double perovskite NbLaCa2O6 by r2SCAN → hydrostatic pressure coefficient of the energy gap 13.5 meV/GPa, computed hydrostatic deformation potential of the gap (dE_g/dlnV) -1.79 eV, computed change in the smallest direct energy gap per unit volumetric strain -1.10 eV, bulk modulus of elasticity 132 GPa
monoclinic Sc4GeSbSe2 in P2/m by r2SCAN → average volume per atom 21.9 Å^3/atom
Y3AgO6 in P-1 by r2SCAN → bulk-to-shear modulus ratio 2.19, longitudinal elastic wave velocity (vl) 6.43 km s⁻¹, speed of sound (transverse waves) 3.43 km s⁻¹, Debye sound velocity vD 3.83 km s⁻¹, Debye temperature 479 K, κph,min 1.3 W m⁻¹ K⁻¹
orthorhombic RuFeSc in Imma by r2SCAN → mean atoms-in-molecules (AIM) charge on Sc 1.52 e, mean atoms-in-molecules (AIM) charge on Fe -0.25 e, mean atoms-in-molecules (AIM) charge on Ru -1.27 e
triclinic Fe5Te6O18Cl2 in P1 by r2SCAN+U+rVV10 → bulk modulus B0 66 GPa
tetragonal AuCu2AsS4 in I-42m by r2SCAN → C_abs/V of a small sphere in water (400–700 nm) 9.3 μm²/μm³, C_abs/V of a small sphere in water (700–1350 nm) 6.7 μm²/μm³
tetragonal Al5PdIr4 in P4/mmm by r2SCAN → 5d orbital population per Ir atom (occupied states) 8.2, mean energy of the filled iridium 5d states measured from the Fermi level -3.92 eV, 4d orbital population per Pd atom (occupied states) 9.4, mean energy of the filled palladium 4d states measured from the Fermi level -4.14 eV, 3p orbital population per Al atom (occupied states) 2.1, mean energy of the filled aluminum 3p states measured from the Fermi level -5.29 eV
Ag3ReI2Br6 in C2/m by HSE06 → computed band gap 0.00 eV